Computed values

According to PBEsol on r²SCAN geometries, one impact of a neutral 25 eV Ar atom on clean Si(100) (p(2×2), buckled dimers) (incident at 30° from the normal, on a line that passes 0.69 Å from Si at the top and 1.27 Å from Si 1.4 Å below the top, slab at 0 K, at the moment of the greatest force on the projectile) (remark: not checked against measurements; one trajectory, not a mean) has a potential energy (relative to the slab at rest and the projectile far away) of 8.83 eV.

According to PBEsol on r²SCAN geometries, one impact of a neutral 50 eV Ar atom on WSe₂ in the monolayer limit (normally incident, offset 0.1 Å from the centre of the widest interatomic gap at the top, straight-line path 1.81 Å from an outermost Se and 1.94 Å from a second outermost Se, Ts = 0 K, at maximum projectile force) (remark: not checked against measurements; one trajectory, not a mean) has a potential energy (relative to the slab at rest and the projectile far away) of 13.78 eV.

According to r²SCAN, one impact of a neutral 25 eV Ne atom on fluorinated monoclinic HfO₂(1̄11) surface with 18.3 F atoms per nm² (polar angle 0°, aim 0.1 Å from highest Hf, trajectory clearing F at 1.8 Å above the top by 0.54 Å and Hf at the top by 0.10 Å, T_slab = 0 K, at F_max on the projectile) (remark: not checked against measurements; one trajectory, not a mean) has a potential energy (relative to the slab at rest and the projectile far away) of 10.62 eV.

According to RPBE on r²SCAN geometries, one impact of a neutral 15 eV Ar atom on MgO(100) surface without adsorbates (incident along the normal, on a line that passes 1.09 Å from O at the top and 1.11 Å from Mg at the top, slab at 0 K, at the moment of the greatest force on the projectile) (remark: not checked against measurements; one trajectory, not a mean) has a potential energy (relative to the slab at rest and the projectile far away) of 8.46 eV.

At the r²SCAN+rVV10 on r²SCAN geometries level, one impact of a neutral 50 eV Ar atom on bare Si₀.₅Ge₀.₅(100)-p(2×2) with asymmetric dimers (incidence along the surface normal, lateral distance 0.68 Å to the Ge atom 4.4 Å below the top and 1.25 Å to the Si atom 5.8 Å below the top, slab temperature 0 K, at peak projectile force) (remark: not checked against measurements; one trajectory, not a mean) shows a potential energy (relative to the slab at rest and the projectile far away) of 32.42 eV.

According to r²SCAN, one impact of a neutral 50 eV Ar atom on Mo(110), with half a layer of O in threefold hollows (2×1) (incident at 75° from the normal, on a line that passes 1.74 Å from O 1.1 Å above the top and 1.92 Å from O 1.1 Å above the top, slab at 0 K, at the moment of the greatest force on the projectile) (remark: not checked against measurements; one trajectory, not a mean) has a potential energy (relative to the slab at rest and the projectile far away) of 7.35 eV.

According to RPBE on r²SCAN geometries, one impact of a neutral 25 eV Xe atom on monolayer of MoS2 (incident along the normal, aimed at a point 0.1 Å from the highest Mo atom, on a line that passes 1.77 Å from S at the top and 1.80 Å from S at the top, slab at 0 K, at the moment of the greatest force on the projectile) (remark: not checked against measurements; one trajectory, not a mean) has a potential energy (relative to the slab at rest and the projectile far away) of 11.20 eV.

At the RPBE on r²SCAN geometries level, one impact of a neutral 25 eV Ar atom on TiN(100) surface without adsorbates (normally incident, offset 0.1 Å from the centre of the widest interatomic gap at the top, straight-line path 1.40 Å from an outermost N and 1.58 Å from a second outermost N, Ts = 0 K, at maximum projectile force) (remark: not checked against measurements; one trajectory, not a mean) shows a potential energy (relative to the slab at rest and the projectile far away) of 15.33 eV.

According to RPBE on r²SCAN geometries, one impact of a neutral 25 eV H atom on free monolayer of h-BN (incident along the normal, on a line that passes 0.71 Å from B at the top and 0.73 Å from N at the top, slab at 0 K, at the moment of the greatest force on the projectile) (remark: not checked against measurements; one trajectory, not a mean) has a potential energy (relative to the slab at rest and the projectile far away) of 10.60 eV.

According to PBEsol on r²SCAN geometries, one impact of a neutral 50 eV Ar atom on restructured form of amorphous Al₂O₃ with F (polar angle 0°, aim 0.1 Å from highest Al, trajectory clearing F at 1.3 Å above the top by 0.84 Å and Al at the top by 0.10 Å, T_slab = 0 K, at F_max on the projectile) (remark: not checked against measurements; one trajectory, not a mean; a learned potential made the glass) has a potential energy (relative to the slab at rest and the projectile far away) of 11.24 eV.